Simulation summary

crystal  symmetry  theory  remark  E_form [eV atom⁻¹]
FePtSi  P6_3/mmc  PET-OMat-S (machine-learned potential)  -  -0.37
Pb2TiSiO6  P4/mmm  TPSS  doubtful: it includes the strain energy of another functional's geometry  -2.18
Sr3RuSe6  R-3c  MS-PBEl  doubtful: it includes the strain energy of another functional's geometry  -1.03
Ge7Si2C3  Cm  OFR2  doubtful: it includes the strain energy of another functional's geometry  0.40